Task: estimate the r²SCAN + transition-state theory with r²SCAN vibrations result for WSi₂ [I4/mmm] (stoichiometric crystal) (remark: this method missed its lab check on diffusion in compounds; may not be converged with the cell's size; a lower path may exist).
Answer: E_a of Si net-transport diffusivity (not tracer) at 300 °C, ⊥ c 2.68 eV, base-10 logarithm of the in-plane (basal) diffusion coefficient of Si for net transport rather than tracer motion, in cm²/s, at 100 °C -37.4, base-10 logarithm of the in-plane (basal) diffusion coefficient of Si for net transport rather than tracer motion, in cm²/s, at 300 °C -24.7, base-10 logarithm of the in-plane (basal) diffusion coefficient of Si for net transport rather than tracer motion, in cm²/s, at 400 °C -21.2, frequency factor D_0 for net silicon transport perpendicular to the c axis (not tracer diffusion) 0.08 cm²/s and basal-plane activation volume ΔV* of the net-transport diffusion coefficient of Si (not the tracer coefficient) 0.90 atomic volumes

Q: What does PBEsol + transition-state theory with r²SCAN vibrations give for MoSi₂ [I4/mmm] (0.2 at.% excess Mo) (remark: the same calculation in r2SCAN missed its lab check on diffusion in compounds; may not be converged with the cell's size; a lower path may exist)?
A: The local Arrhenius slope −k_B ∂ln D/∂(1/T) at 300 °C for net-transport, non-tracer D of Si along c is 2.17 eV, the base-10 logarithm of the net-transport diffusion coefficient of silicon along [001], as distinct from its tracer value, in cm²/s at 100 °C is -31.3, the base-10 logarithm of the net-transport diffusion coefficient of silicon along [001], as distinct from its tracer value, in cm²/s at 300 °C is -21.1 and the base-10 logarithm of the net-transport diffusion coefficient of silicon along [001], as distinct from its tracer value, in cm²/s at 400 °C is -18.2.